Calculated properties

compound & space group & case & method & remark & result \\
\hline
diamond (C) & - & Ni at a substitutional site, total magnetization (μB): 1 for q = +1, 2 for q = 0 & DD-r2SCAN & the spin is unsure; such barriers missed their lab check, and real ones can be far lower & Marcus hole-capture barrier, q = 0 1.90 eV \\
m-HfO2 & - & As incorporated on the O sublattice, on O bonded to 3 Hf at 2.08 Å on average, magnetization 1 μB per cell at charge 0 and 0 μB per cell at charge -1 & r²SCAN & one charge is never the lowest (negative U); the host also self-traps holes; such barriers missed their lab check, and real ones can be far lower & Marcus hole-capture barrier, q = -1 0.99 eV \\
diamond cubic Si & #227 & Ca at an interstitial site, total magnetization (μB): 0 for q = +2, 1 for q = +1 & HISS & such barriers missed their lab check, and real ones can be far lower & ΔEb for e⁻ capture (Marcus), initial charge state +2 0.64 eV \\
β-Si3N4 & P63/m & interstitial Rh, net spin 0 μB at charge -1 and 1 μB at charge -2 & HSE & one charge is never the lowest (negative U); from an extrapolated curve; such barriers missed their lab check, and real ones can be far lower & ΔEb for e⁻ capture (Marcus), initial charge state -1 0.15 eV \\
m-ZrO2 & - & Rh incorporated on the Zr sublattice, net magnetization 1 μB (q = -4), 0 μB (q = -5), metastable geometry for q = -5 & DD-r2SCAN & one charge is never the lowest (negative U); it has rearranged away from the named sites; a lower electronic state was found; one vibration describes it poorly; the host also self-traps holes; such barriers missed their lab check, and real ones can be far lower & Marcus hole-capture barrier, q = -5 2.44 eV \\
wurtzite GaN & - & Na incorporated on the Ga sublattice, total magnetization (μB): 2 for q = 0, 1 for q = -1 & HSE & the carrier changes its orbital on the way; such barriers missed their lab check, and real ones can be far lower & ΔEb for e⁻ capture (Marcus), initial charge state 0 1.68 eV; Marcus hole-capture barrier, q = -1 0.06 eV \\
corundum (Al2O3) & - & Au at an interstitial site, net magnetization 0 μB (q = +1), 1 μB (q = 0), metastable geometry for q = +1 & HSE & one charge is never the lowest (negative U); such barriers missed their lab check, and real ones can be far lower & ΔEb for e⁻ capture (Marcus), initial charge state +1 0.24 eV \\
4H-SiC & P63mc & interstitial Rh, net spin 2 μB at charge +1 and 1 μB at charge 0, in a metastable form at charge 0 & DD-r2SCAN & the spin is unsure; the carrier changes its orbital on the way; one vibration describes it poorly; other motions may carry the capture; such barriers missed their lab check, and real ones can be far lower & Marcus hole-capture barrier, q = 0 0.06 eV \\